Computed values

Sn3La5N (C2/m, monoclinic) was studied in DFT-r2SCAN, where its computed Eg^SOC equals 0.00 eV.
HfIr (Cmcm) was studied in DFT-r2SCAN, where its color coordinate L* equals 76, its CIELAB a* (+ red, − green) equals 1, its CIE b* equals 6 and its colour coordinate C* (CIELAB) equals 6.
Within r2SCAN+rVV10, uranyl tellurite (Pbcm, orthorhombic) is found to have an EFG Vzz (U) of 86.1 ×10²¹ V/m², an EFG asymmetry (U) of 0.72, an EFG Vzz (Te) of -52.3 ×10²¹ V/m² and an EFG asymmetry (Te) of 0.27.
Within r2SCAN+rVV10, C8H20N2O10 (P21/c, monoclinic) is found to have an average Bader volume of C of 6.9 Å3, an average Bader volume of H of 4.2 Å3, an average Bader volume of O of 16.5 Å3 and an average Bader volume of N of 12.3 Å3.
GdHBrF (R-3m, rhombohedral) was studied in r2SCAN+rVV10, where its EFG Vzz (Gd) equals 6.13 ×10²¹ V/m², its EFG asymmetry (Gd) equals 0.00, its Gd quadrupolar coupling magnitude equals 188 MHz, its highest Gd NQR frequency equals 94.2 MHz, its EFG Vzz (H) equals -0.50 ×10²¹ V/m² and its EFG asymmetry (H) equals 0.00.
Within DFT-r2SCAN, UCdSr2O6 (P21/c, monoclinic) is found to have a number of 2p electrons per oxygen atom in filled states of 4.9 and an occupied O 2p band center relative to the valence band maximum of -1.98 eV.
ZnRh5Mo4 (P4/mmm, tetragonal) was studied in DFT-r2SCAN, where its average volume per atom equals 14 Å^3/atom.
PtPd2CdO6 (Cmmm, orthorhombic) was studied in DFT-r2SCAN, where its percentage of solar radiation absorbed by an opaque slab equals 56 %, its luminous transmittance T_lum for a 10 nm thin film equals 32 %, its spectral width of the hyperbolic regime equals 0.00 eV and its mean interband ε″ (800–2500 nm) equals 10.
Ga2CoFe (P4/mmm, tetragonal) was studied in DFT-r2SCAN, where its unscreened intraband plasma energy equals 2.87 eV, its lowest unscreened intraband plasma energy over electric-field directions equals 2.77 eV, its first (lowest) plasmon energy equals 18.19 eV, its percentage of solar radiation absorbed by an opaque slab equals 48 %, its luminous transmittance T_lum for a 10 nm thin film equals 22 % and its spectral width of the hyperbolic regime equals 0.00 eV.
CrLiK2H6 (P-3m1, trigonal) was studied in DFT-r2SCAN, where its Li quadrupolar coupling magnitude equals 0.127 MHz, its highest Li NQR frequency equals 0.063 MHz, its EFG Vzz (Cr) equals -0.74 ×10²¹ V/m², its EFG asymmetry (Cr) equals 0.00, its Cr quadrupolar coupling magnitude equals 2.69 MHz and its highest Cr NQR frequency equals 1.34 MHz.
Within r2SCAN+U, MoCeBa2O6 (I4/m, tetragonal) is found to have a formation energy from the elements of -3.1 eV atom⁻¹.
V2KRbO6 (C2/c, monoclinic) was studied in r2SCAN with spin–orbit coupling, where its valence-band spin splitting Δv equals 0.00 meV, its valence-band linear Rashba/Dresselhaus spin-splitting coefficient equals 0.00 eV Å, its conduction-band spin splitting equals 0.00 meV and its coefficient α of the linear-in-k spin splitting in the conduction band equals 0.00 eV Å.
Bi2Na3Cs3 (P3m1, trigonal) was studied in r2SCAN+rVV10, where its nearest-neighbour bond length d(Na–Bi) equals 3.28 Å, its NN Na–Na separation equals 3.48 Å, its nearest-neighbour bond length d(Cs–Na) equals 3.65 Å and its nearest-neighbour bond length d(Cs–Bi) equals 3.84 Å.
CuMnS2 (I-42d) was studied in DFT-r2SCAN, where its mean Bader charge on copper atoms equals 0.63 e, its mean Bader charge on manganese atoms equals 1.25 e and its mean Bader charge on sulfur atoms equals -0.94 e.
Within DFT-HSE06, Ba(BrO3)2·H2O (C2/c, monoclinic) is found to have a computed energy band gap of 6.0 eV.
Ba4AsPI2 (P2/m, monoclinic) was studied in DFT-HSE06, where its computed Eg^dir equals 1.81 eV, its computed Eg^SOC equals 1.76 eV and its computed minimum direct band gap with spin-orbit coupling equals 1.76 eV.